Calculated properties

1. VSb2Se4 in C2/m: r2SCAN+rVV10 bulk modulus 27 GPa
2. CaCrF6 in R-3: r2SCAN+U bulk modulus 12 GPa
3. YPd9Ga2 in P4/mmm: DFT (r2SCAN) bulk modulus 160 GPa
4. TiAuS2 in R-3m: DFT (r2SCAN) bulk modulus 91 GPa
5. CaIn2O4 in Cmcm: DFT (r2SCAN) bulk modulus 154 GPa
6. GaRhMoO6 in P42nm: DFT (r2SCAN) bulk modulus 229 GPa
7. InMnMgO4 in P4_122: r2SCAN+U bulk modulus 156 GPa
8. ZrInCuTe2Se in Cmcm: r2SCAN+rVV10 bulk modulus 41 GPa